an unsupported (111) nanosheet comprising 5 cationic layers of c-ZrO₂ (Fm-3m) (in-plane lattice relaxed, with areas as cut, bare, held to its symmetry) was studied in one-shot HSE06 on r2SCAN+rVV10 orbitals and geometries (remark: not checked against measurements; keeps its phase only while its symmetry is held; the k-mesh can miss a band edge), where its energy from the valence band maximum to the vacuum level (average of both surfaces) equals 8.15 eV, its mean of the top- and bottom-surface EAs equals 2.83 eV and its computed energy gap (counting any surface states) equals 5.32 eV.
a freestanding Hf₀.₅Zr₀.₅O₂ membrane with (011) faces and 6 cation layers, derived from the polar oIII polymorph (Pca2_1) (P ∥ c, alternating Hf/Zr planes, 1 × (OH⁻ on the P+ face, H⁺ on the P− face) adsorbed per 37 Å²) was studied in HSE06 on r2SCAN+rVV10 geometries (remark: not checked against measurements; sensitive to the arrangement of H; the k-mesh can miss a band edge), where its ionization potential E_vac − E_VBM at the positively polarized surface equals 7.60 eV, its ionization energy (IE) at the face with negative polarization charge equals 6.34 eV, its electron affinity χ of the positively poled surface equals 2.70 eV, its P− surface electron affinity equals 1.45 eV and its computed energy gap (counting any surface states) equals 4.90 eV.
an isolated slab with 8 metal-atom layers built from bulk P21/c HfO₂ in the (1̄01) orientation (with 1 × (3 O → 2 N) substitution on each surface per 35 Å² cell) was studied in one-shot HSE06 on r2SCAN+rVV10 orbitals and geometries (remark: this method missed its lab check; the k-mesh can miss a band edge), where its E_vac − E_VBM(bulk) averaged over both surfaces equals 7.75 eV.